First-principles data

A complex of an Al vacancy defect and Ga at the Al position in aluminum nitride (charge 0, spin 3/2, about Cs symmetry, nucleus: Al with 4 N at 1.86 to 1.89 Å, 1.86 Å from the atom with the most spin, mean of 2 alike, the lower in isotropic coupling's size of 2 such) was studied in HSE06 (remark: the isotropic part lacks core polarization), where its smallest-magnitude principal value of the ²⁷Al hyperfine tensor equals -7.23 MHz, its ²⁷Al principal hyperfine constant A_ii (middle in magnitude) equals -8.35 MHz and its ²⁷Al principal hyperfine constant A_ii (largest in magnitude) equals -8.45 MHz.
A complex of the O self-interstitial and Ga at the Al position in α-alumina (R-3c, rhombohedral) (charge -1, spin 1/2, about C1 symmetry, nucleus: Al with 6 O at 1.83 to 2.05 Å, 1.85 Å from the atom with the most spin) was studied in HSE06 (remark: this charge is never the stable one; the isotropic part lacks core polarization), where its smallest-magnitude principal value of the ²⁷Al hyperfine tensor equals -11.6 MHz, its ²⁷Al principal hyperfine constant A_ii (middle in magnitude) equals -13.6 MHz and its ²⁷Al principal hyperfine constant A_ii (largest in magnitude) equals -14.2 MHz.